* FeNi$_{2}$ (P-62m, no. 189), neutral iron vacancy (site 2 of 2), 27-atom supercell, Fe-rich conditions: DFT (r2SCAN) formation energy E$_{f}$ 1.0 eV
* Ta$_{6}$C$_{5}$N (Amm2, no. 38): DFT (r2SCAN) crystallographic density D$_{x}$ 13.31 g/cm³, mean nearest-neighbour distance 2.133 Å, unit-cell parameter a 5.945 Å, unit-cell edge length b 9.011 Å, unit cell dimension c 5.401 Å, avg. distance from N to its 5 NNs 2.169 Å
* CaH$_{2}$ (Fm-3m, no. 225): TM theoretical band gap E$_{g}$ 0.2 eV
* Zr$_{2}$Co$_{2}$Au (P4/mbm, no. 127), (100) slab, film thickness 3.4 Å: hybrid DFT (HSE06) magnetic moment per atom 0.2 Bohr magnetons per atom
* BiVO$_{4}$ (Pnna, no. 52), neutral oxygen vacancy (3-fold site), 48-atom host supercell: vdW-DF-cx theoretical HOMO-LUMO gap 0.963 eV
* TiRh$_{2}$ (Pnma, no. 62), (010) slab, film thickness 8.2 Å: DFT (LDA) (remark: doubtful: it includes the strain energy of another functional's geometry) surface energy per unit area 2.7 J/m2
* ZrIrSn (P-62c): r2SCAN+rVV10 electronic DOS in a window of about ±0.4 eV centered on the Fermi energy 0.328 states/eV per atom
* ordered ZnSiP$_{0.5}$As$_{1.5}$ (C2, no. 5), sulfur on the phosphorus site, substituted fraction x = 1/4: r2SCAN+SOC substitutional energy 0.8 eV
* altaite (PbTe), gold on the lead site, substituted fraction x = 1/16: DFT-PBEsol substitutional energy 1.7 eV
* Sc3As2 (Pnma), (010) surface, 5.8 Å film: HISS (remark: doubtful: it includes the strain energy of another functional's geometry) surface energy per unit area 1.6 J/m2
* BaYCu$_{2}$Ge$_{2}$ (P-3m1, no. 164), neutral germanium vacancy, supercell size: 24 atoms, reference: pure elements: DFT-PBEsol formation energy E$_{f}$ 2.4 eV
* TiSi4C5 (Cm), neutral C vacancy (site 4 of 5), 30-atom cell: DFT-PBEsol (remark: doubtful) total spin moment per cell 0.326 Bohr magnetons, maximum local spin moment 0.078 Bohr magnetons
* Ni$_{2}$In$_{3}$ (P-3m1, no. 164), cadmium on the nickel site, substituted fraction x = 1/12: DFT-PBEsol substitutional energy 1.2 eV
* YAg$_{7}$Al$_{5}$ (C2, no. 5): DFT-PBEsol electronic DOS in a window of about ±0.4 eV centered on the Fermi energy 0.293 states/eV per atom
* two-layer pseudowollastonite (CaSiO$_{3}$) (C2/c, no. 15), iron on the silicon site (site 1 of 2), substituted fraction x = 1/6: hybrid DFT (HSE06) unit-cell parameter a 11.94 Å, unit-cell edge length b 6.830 Å, unit cell dimension c 10.60 Å, doped-site bond distance d$_{avg}$, averaged over the 4 nearest neighbours 1.764 Å, volumetric strain based on volume per atom 0.705 %
* VNi (P4/nmm), neutral Ni vacancy, 32-atom cell, Ni-rich: DFT (r2SCAN) formation energy E$_{f}$ 1.8 eV
* Sr2Zn3Ga4Ge (P-4m2), neutral Ge-on-Zn antisite (4-fold site), 30-atom cell, from the pure elements: DFT-PBEsol formation energy E$_{f}$ -0.1 eV
* ordered Sn$_{0.5}$Ge$_{0.5}$O$_{2}$ (Pmmm, no. 47), (100) slab, film thickness 7.6 Å: PBEsol+D3(BJ) electron affinity (EA) 6.0 eV
* CaPtGe (P-62m, no. 189), (10-10) slab, film thickness 6.1 Å: DFT (r2SCAN) mean nearest-neighbour distance 2.665 Å, film thickness measured between the outermost atomic centers 4.932 Å, separation of the closest pair of atoms 2.531 Å
* Ba$_{2}$HgS$_{3}$ (Pnma, no. 62), phosphorus on the sulfur site (site 3 of 3), 8.33% P substitution: HLE17 total spin moment per cell 1 Bohr magnetons, maximum local spin moment 0.386 Bohr magnetons
* V5GaB2 (I4/mcm), neutral H interstitial, 32-atom cell: SCAN+rVV10 electronic DOS in a window of about ±0.4 eV centered on the Fermi energy 0.521 states/eV per atom
* Sr$_{2}$Pt$_{4}$Ga$_{3}$Sn (P-4m2, no. 115), lead on the tin site, substituted fraction x = 1/4: DFT (r2SCAN) unit-cell parameter a 4.483 Å, unit cell dimension c 10.30 Å, doped-site bond distance d$_{avg}$, averaged over the 4 nearest neighbours 2.720 Å, volumetric strain based on volume per atom 0.544 %
* V$_{2}$O$_{3}$ (C2/m, no. 12), (100) slab, film thickness 14.9 Å: DFT (r2SCAN) mean nearest-neighbour distance 1.910 Å, film thickness measured between the outermost atomic centers 14.19 Å, separation of the closest pair of atoms 1.772 Å
* TaPtSi (Pnma, no. 62): DFT (LDA) theoretical band gap E$_{g}$ 0.0 eV